Simulation summary

first intermediate in the aqueous oxidation of the Si-As bond of SiH2(OH)-AsH2 (a cluster model of arsenic-doped silicon) by peracetic acid, 3 further explicit waters, etchant at 1 mol/L, multistep oxidation; at this point: with the bond whole after the oxidant has split by ωB97M-V/SMD//B3LYP-D4 -> WBI(Si–As_leaving) 0.78, intrinsic atomic orbital partial charge on the central silicon atom 1.03 e, q_IAO(leaving As) 0.91 e